Simulation summary

Hf0.5Zr0.5O2/SiO2 on Si(001), Si atom (bonded to 1 H at 1.45 Å and 3 O at 1.61 to 1.71 Å; bonded to the added H; 1.2 Å into the amorphous SiO2 from the SiO2/Hf0.5Zr0.5O2 interface nearest the channel's lower face) at interstitial H (charge -1; 2.2 Å into the amorphous SiO2 from the SiO2/Hf0.5Zr0.5O2 interface nearest the channel's lower face) in a stack by r2SCAN ΔSCF on HSE06 geometries (remark: atoms' shifts narrowly missed their lab check; one small model of the interface; the frozen core made Si's shifts 12% too large in test molecules) -> ΔBE (Si 2p, same atom, with defect minus without) -1.12 eV
Si3N4 capped with SiO2, Si atom (bonded to 4 N at 1.69 to 1.94 Å; 2.7 Å from the defect's centre; 6.4 Å into the amorphous Si3N4 from the other interface) at an N vacancy (charge +1; 6.2 Å into the amorphous Si3N4 from the interface) in a stack by r2SCAN ΔSCF on HSE06 geometries (remark: atoms' shifts narrowly missed their lab check; one small model of the interface; the frozen core made Si's shifts 12% too large in test molecules) -> ΔBE(Si 2p) vs. the interior mean of defect-free amorphous Si3N4 1.14 eV
SiO2 on Si(001) (model 3), Si atom (bonded to 2 O at 1.65 Å, 1 B at 1.98 Å and 1 Si at 2.41 Å; bonded to the added B; 0.5 Å into the amorphous SiO2 from the interface) at a Si dangling bond (backed by three Si, a centre of the Pb family) with B in place of the Si (charge 0; 1.2 Å into the Si from the interface) in a stack by PBEsol ΔSCF on HSE06 geometries (remark: atoms' shifts narrowly missed their lab check; one small model of the interface; the frozen core made Si's shifts 12% too large in test molecules; includes this model's interface dipole) -> Si 2p CLS vs. the average BE inside defect-free Si 1.50 eV, Si 2p core-level shift in the initial-state approximation, relative to the average for atoms inside the silicon in the absence of the defect 0.81 eV, core-hole relaxation contribution to the Si 2p photoelectron binding-energy shift, with zero at the mean line inside the defect-free silicon 0.69 eV
interface model of orthorhombic Hf0.5Zr0.5O2(100) on a-SiO2, Si atom (bonded to 4 O at 1.57 to 1.65 Å; 3.5 Å from the defect's centre; 0.9 Å into the amorphous SiO2 from the interface) at an O vacancy with 2 Al in place of Hf and Zr beside it (charge 0; 1.1 Å into the orthorhombic Hf0.5Zr0.5O2 from the interface) in a stack by PBEsol ΔSCF on HSE06 geometries (remark: atoms' shifts narrowly missed their lab check; one small model of the interface; the alloy is an ordered stand-in; the frozen core made Si's shifts 12% too large in test molecules) -> ΔBE (Si 2p, same atom, with defect minus without) 0.27 eV, initial-state Si 2p binding energy shift relative to the same atom in the defect-free structure 0.15 eV, screening part of the defect-induced Si 2p core-level shift (same atom, with vs. without the defect) 0.12 eV
non-crystalline Al2O3 layer over a non-crystalline SiO2 underlayer, Si atom (bonded to 4 O at 1.56 to 1.76 Å; 3.8 Å from the defect's centre; 0.3 Å into the amorphous Al2O3 from the interface) at an O vacancy with added 2 H (charge +4; 2.4 Å into the amorphous Al2O3 from the interface) in a stack by PBEsol ΔSCF on HSE06 geometries (remark: atoms' shifts narrowly missed their lab check; one small model of the interface; includes a wider rearrangement of the stack; an unsure alignment; atoms move off their sites; the passivant doesn't stay bonded at the defect; the frozen core made Si's shifts 12% too large in test molecules) -> ΔBE (Si 2p, same atom, with defect minus without) 2.34 eV, initial-state Si 2p binding energy shift relative to the same atom in the defect-free structure 2.38 eV, screening part of the defect-induced Si 2p core-level shift (same atom, with vs. without the defect) -0.04 eV
4H-SiC (P63mc, no. 186), Si-on-C antisite defect neighboring a C-on-Si antisite defect (Si_C–C_Si), 4H polytype, charge 0, on the Si site with 4 C at 1.88 to 1.89 Å and the C site with 4 Si at 1.88 to 1.90 Å, atom: Si with 1 C at 1.85 Å and 3 Si at 2.19 to 2.20 Å, part of the defect by HSE06 ΔSCF on r2SCAN geometries (remark: such values missed their lab check; the frozen core may make Si's shifts 10 to 20% too large) -> Si 2p XPS chemical shift vs. the mean of all silicon sites in the defect-free crystal -2.34 eV
HfO2/nitrided-SiO2 gate stack on Si(001), Si atom (bonded to 1 F at 1.60 Å, 1 O at 1.64 Å and 2 Si at 2.35 Å; bonded to the added F; 0.5 Å into the Si from the Si/SiO2 interface at the channel's lower face) at a Si dangling bond (backed by two Si and one O) with added F (charge 0; 0.2 Å into the amorphous SiO2 from the Si/SiO2 interface at the channel's lower face) in a stack by PBEsol ΔSCF on HSE06 geometries (remark: atoms' shifts narrowly missed their lab check; one small model of the interface; the frozen core made Si's shifts 12% too large in test molecules) -> Si 2p CLS vs. the average BE inside defect-free Si 1.87 eV, Si 2p core-level shift in the initial-state approximation, relative to the average for atoms inside the silicon in the absence of the defect 1.13 eV, core-hole relaxation contribution to the Si 2p photoelectron binding-energy shift, with zero at the mean line inside the defect-free silicon 0.74 eV
SiO2 on the polar faces of GaN, Si atom (bonded to 3 O at 1.62 to 1.65 Å and 1 Ga at 2.48 Å; 1.7 Å from the defect's centre; 1.7 Å into the amorphous SiO2 from the interface at the Ga face (0001) of GaN) at an O vacancy (charge 0; 0.7 Å into the amorphous SiO2 from the interface at the Ga face (0001) of GaN) in a stack by PBEsol ΔSCF on HSE06 geometries (remark: atoms' shifts narrowly missed their lab check; one small model of the interface; the frozen core made Si's shifts 12% too large in test molecules) -> ΔBE (Si 2p, same atom, with defect minus without) -0.75 eV, initial-state Si 2p binding energy shift relative to the same atom in the defect-free structure -0.14 eV, screening part of the defect-induced Si 2p core-level shift (same atom, with vs. without the defect) -0.61 eV
h-BN (P63/mmc, no. 194), B monovacancy neighboring B-site Si (V_B–Si_B), at the measured lattice, charge -2, atom: Si with 4 N at 1.64 to 1.92 Å, part of the defect by PBEsol ΔSCF on r2SCAN geometries (remark: such values missed their lab check; the frozen core may make Si's shifts 10 to 20% too large) -> Si 2p binding energy minus that of silicon substituting for boron in charge state +1 -2.65 eV
Si3N4/Si(001) stack, Si atom (bonded to 4 Si at 2.35 to 2.38 Å; 3.8 Å from the defect's centre; 9.3 Å into the Si from the interface) at a Si vacancy (charge 0; 9.3 Å into the Si from the interface) in a stack by PBEsol ΔSCF on HSE06 geometries (remark: atoms' shifts narrowly missed their lab check; one small model of the interface; the frozen core made Si's shifts 12% too large in test molecules) -> Si 2p CLS vs. the average BE inside defect-free Si -0.13 eV, Si 2p core-level shift in the initial-state approximation, relative to the average for atoms inside the silicon in the absence of the defect -0.05 eV, core-hole relaxation contribution to the Si 2p photoelectron binding-energy shift, with zero at the mean line inside the defect-free silicon -0.08 eV
SiO2 on 4H-SiC(11-20), Si atom (bonded to 3 C at 1.82 to 1.84 Å; 2.1 Å from the defect's centre; 6.9 Å into the 4H-SiC from the interface) at a C vacancy (charge +2; 6.9 Å into the 4H-SiC from the interface) in a stack by r2SCAN ΔSCF on HSE06 geometries (remark: atoms' shifts narrowly missed their lab check; one small model of the interface; the frozen core made Si's shifts 12% too large in test molecules) -> ΔBE (Si 2p, same atom, with defect minus without) 1.01 eV
hafnon (HfSiO4), Si-on-Hf antisite defect neighboring Si-site P (Si_Hf–P_Si), charge -1, atom: Si with 3 O at 1.85 to 2.03 Å, part of the defect by HSE06 ΔSCF on r2SCAN geometries (remark: such values missed their lab check; the frozen core may make Si's shifts 10 to 20% too large) -> Si 2p XPS chemical shift relative to the defect-free host -1.31 eV
non-crystalline SiO2 layer over a non-crystalline InGaZnO4 underlayer, Si atom (bonded to 4 O at 1.59 to 1.65 Å; 2.5 Å from the defect's centre; 2.6 Å into the amorphous SiO2 from the interface) at interstitial O (charge 0; 1.6 Å into the amorphous SiO2 from the interface) in a stack by PBEsol ΔSCF on HSE06 geometries (remark: atoms' shifts narrowly missed their lab check; one small model of the interface; the frozen core made Si's shifts 12% too large in test molecules) -> ΔBE(Si 2p) vs. the interior mean of defect-free amorphous SiO2 0.10 eV, silicon 2p chemical shift excluding final-state screening, referred to the average photoemission line inside the amorphous SiO2 film without the defect 0.29 eV, screening contribution to the Si 2p binding-energy shift with respect to the average inside the a-SiO2 without the defect -0.19 eV
zinc-blende GaP (F-43m), N on P's site next to Si on Ga's site, charge -1, atom: Si with 1 N at 1.72 Å, 2 P at 2.41 Å and 1 Ga at 2.48 Å, part of the defect by HSE06 ΔSCF on r2SCAN geometries (remark: such values missed their lab check; one k-point can split like atoms by about 0.3 eV; the frozen core may make Si's shifts 10 to 20% too large) -> Si 2p binding energy minus that of silicon substituting for gallium in charge state +1 -1.19 eV
SiO2 on Si0.5Ge0.5(001) biaxially strained to the Si lattice constant, Si atom (bonded to 3 O at 1.64 to 1.65 Å and 1 Si at 2.63 Å; 1.3 Å from the defect's centre; 3.1 Å into the amorphous SiO2 from the interface) at an O vacancy (charge 0; 3.0 Å into the amorphous SiO2 from the interface) in a stack by r2SCAN ΔSCF on HSE06 geometries (remark: atoms' shifts narrowly missed their lab check; one small model of the interface; the alloy is an ordered stand-in; a final state kept from drawing electrons into an empty level; the frozen core made Si's shifts 12% too large in test molecules; includes this model's interface dipole) -> Si 2p core-level shift relative to the mean binding energy inside defect-free Si0.5Ge0.5 3.73 eV
Si4O5N2/Si(001) stack, Si atom (bonded to 4 Si at 2.36 to 2.39 Å; 2.7 Å from the defect's centre; 4.8 Å into the Si from the interface) at interstitial H (charge -1; 7.4 Å into the Si from the interface) in a stack by PBEsol ΔSCF on HSE06 geometries (remark: atoms' shifts narrowly missed their lab check; one small model of the interface; the frozen core made Si's shifts 12% too large in test molecules) -> Si 2p CLS vs. the average BE inside defect-free Si -0.40 eV, Si 2p core-level shift in the initial-state approximation, relative to the average for atoms inside the silicon in the absence of the defect -0.35 eV, core-hole relaxation contribution to the Si 2p photoelectron binding-energy shift, with zero at the mean line inside the defect-free silicon -0.05 eV
zinc-blende AlAs (F-43m), Si on Al's site next to Si on Al's site, charge 0, atom: Si with 3 As at 2.40 Å and 3 Al at 2.94 to 2.96 Å, part of the defect by r2SCAN ΔSCF (remark: such values missed their lab check; one k-point can split like atoms by about 0.3 eV; the frozen core may make Si's shifts 10 to 20% too large; less sure, as charge may have moved towards the hole) -> Si 2p binding energy minus that of silicon substituting for aluminum in charge state +1 -1.67 eV, final-state screening term in ΔEB(Si 2p) relative to Si_Al(q = +1) -0.06 eV
pseudomorphic Si0.75Ge0.25 on Si(001), Si atom (bonded to 3 Si at 2.34 to 2.43 Å; 2.1 Å from the defect's centre; 7.6 Å into the Si0.75Ge0.25 from the other interface) at a Si vacancy (charge -2; 7.6 Å into the Si0.75Ge0.25 from the interface) in a stack by HSE06 ΔSCF (remark: atoms' shifts narrowly missed their lab check; one small model of the interface; the frozen core made Si's shifts 12% too large in test molecules) -> ΔBE (Si 2p, same atom, with defect minus without) -0.89 eV
monoclinic HfO2 (P21/c), Si on Hf's site next to Ti on Hf's site, charge 0, atom: Si with 4 O at 1.65 to 1.72 Å, part of the defect by r2SCAN ΔSCF (remark: such values missed their lab check; the frozen core may make Si's shifts 10 to 20% too large) -> Si 2p binding energy minus that of silicon substituting for hafnium in charge state 0 -0.09 eV, initial-state contribution to the Si 2p core-level shift relative to substitutional Si on the Hf site in charge state 0 -0.10 eV, final-state screening term in ΔEB(Si 2p) relative to Si_Hf(q = 0) 0.01 eV
SiO2 on Si0.75Ge0.25(110) biaxially strained to the Si lattice constant, Si atom (bonded to 1 F at 1.60 Å and 3 Si at 2.34 to 2.36 Å; bonded to the added F; 0.8 Å into the Si0.75Ge0.25 from the interface) at a Si dangling bond (backed by three Si, a centre of the Pb family) with added F (charge 0; 0.1 Å into the Si0.75Ge0.25 from the interface) in a stack by PBEsol ΔSCF on HSE06 geometries (remark: atoms' shifts narrowly missed their lab check; one small model of the interface; the frozen core made Si's shifts 12% too large in test molecules) -> ΔBE (Si 2p, same atom, with defect minus without) 0.92 eV, initial-state Si 2p binding energy shift relative to the same atom in the defect-free structure 0.82 eV, screening part of the defect-induced Si 2p core-level shift (same atom, with vs. without the defect) 0.10 eV
HfO2/Si(001) stack, Si atom (bonded to 1 O at 1.62 Å, 1 N at 1.84 Å and 2 Si at 2.41 to 2.44 Å; bonded to the added N; 0.8 Å into the Si from the interface) at a Si dangling bond (backed by three Si) with N in place of the Si (charge 0; 1.2 Å into the Si from the interface) in a stack by r2SCAN ΔSCF on HSE06 geometries (remark: atoms' shifts narrowly missed their lab check; one small model of the interface; the frozen core made Si's shifts 12% too large in test molecules) -> ΔBE (Si 2p, same atom, with defect minus without) 0.64 eV